DFT results

We ran DD-PBE0 on HSE06 geometries on C$_{i}$ in 4H-silicon carbide (4H polytype, charge +1, spin 1/2, about C1 symmetry, nucleus: C with 4 Si at 1.84 to 1.90 Å, 2.79 Å from the atom with the most spin) and found that its A$_{iso}$(¹³C) is 23.1 MHz, its anisotropic ¹³C HFC A$_{aniso}$ (A∥ = A$_{iso}$ + 2A_aniso) is 4.35 MHz and its site spin magnetisation (Voronoi-cell integration) is 0.042 electrons.